DFT results

- low-density a-InGaZnO4 (4.75 g/cm³) with interstitial O, EF = E_CBM, μ_O = ½E(O2), peroxide site, bond lengths at q = 0: O(1)–Ga 1.91 Å, O(1)–Zn 2.03 Å, O(2)–Ga 1.89 Å, O(2)–Zn 2.20 Å: DFT-r2SCAN (remark: a learned potential made the glass; not checked against measurements, and a related check on crystals missed; one site in one model) defect formation energy E^f[X^q] for q = 0 0.91 eV, defect formation energy E^f[X^q] for q = -2 -0.83 eV